DFT-r2SCAN predicts that a (11-20) slab of ordered AlAs0.5Sb0.5 in P3m1, trigonal (thickness t = 12.5 Å) has a surface energy σ of 0.58 J/m². WC predicts that C15 CaAl2 has a density of states N(E) averaged over approximately E_F ± 0.4 eV of 0.523 states/eV per atom. DFT-r2SCAN gives a neutral missing Si atom (VSi) (site 4 of 6) in ordered Zr0.25Ti0.75Si2 in Cm, monoclinic (24-atom host supercell, chemical potentials taken from the elemental phases) (remark: doubtful: it includes the strain energy of another functional's geometry) a formation energy of 1.40 eV. AM05 predicts that a neutral missing H atom (VH) in H6 K2 Pt1 in Fm-3m, cubic (36 atoms per supercell) has a net spin magnetization integrated over the cell of 1 μ_B and a maximum site-projected spin moment of 0.361 μ_B. PET-OMAD-S+D3(BJ) (machine-learned potential) predicts that Bi1 S1 Sb3 Se2 Te3 in Cm, monoclinic has a volume per atom of 27.3 Å³ per atom. DFT-PBEsol predicts that a (100) slab of D0a Cu3Al (thickness t = 8.3 Å) has a surface energy σ of 1.55 J/m². When F3 Lu1 (Pnma) is measured, the density is 8.44 g/cm³. DFT-PBE predicts that F3 Lu1 in P-3c1, trigonal has a cell parameter a of 6.764 Å, a unit-cell parameter c of 6.931 Å, a crystal density of 8.416 g cm⁻³, a nearest-neighbor distance averaged over all atoms of 2.287 Å and a minimum nearest-neighbour distance of 2.257 Å. DFT-PBE gives Hg on the Al site (HgAl) in ordered Sc0.25In0.5Al0.25N in P-42m, tetragonal (1 in every 4 substituted) a substitutional energy of 5.92 eV. DFT-PBE gives the (11-20) surface of TaNbC2 in P-6m2 (3.7 Å film) a vacuum work function of 3.93 eV. B3LYP predicts that ordered HfGe0.5Si0.5O4 in I-4, tetragonal has a computed E_gap of 6.74 eV. Experimentally, ZrO2 (cubic, Fm-3m) has a bulk modulus of 239 GPa (film, nanostructure, nanocrystalline, 5-10 nm grains, stabilizer-free, derived from indentation, nanoindentation). PET-OMAD-S (machine-learned potential) predicts that cubic ZrO2 in Fm-3m, cubic has an incompressibility of 245 GPa. DFT-PBEsol predicts that a (110) slab of B2 Co1 Fe1 Ni2 in Fmm2, orthorhombic (thickness t = 3.6 Å) has a net spin moment of 0.67 μB/atom. DFT (LDA) predicts that a (11-20) slab of ordered W0.5Mo0.5N in P63/mmc, hexagonal (thickness t = 7.0 Å) has a vacuum work function of 4.69 eV. DFT-PBEsol predicts that a neutral missing Sr atom (VSr) in Ir4 Sc1 Sr1 in F-43m, cubic (24 atoms per supercell) has a mean outward displacement of first-shell atoms from the defect site of -0.166 Å and a largest displacement of a host atom of 0.306 Å. DFT-PBEsol predicts that a (110) slab of Cu1 Mg1 in P4mm, tetragonal (thickness t = 6.6 Å) has a vacuum work function of 3.95 eV. DFT-PBEsol gives ordered Al0.25In0.75Se in P1, triclinic (remark: doubtful: it includes the strain energy of another functional's geometry) an enthalpy of mixing ΔH_mix from the C2/m end members InSe and AlSe of -1.512 meV per atom.